DFT results

Q: What does r2SCAN+rVV10 give for C15 LaRu2 (remark: the magnetic order is undecided)?
A: The net magnetization is 0.10 μB per atom.

Q: What does r2SCAN+rVV10 give for Na2LiI3Br2 (space group C2/m)?
A: The net magnetization is 0.00 μB per atom.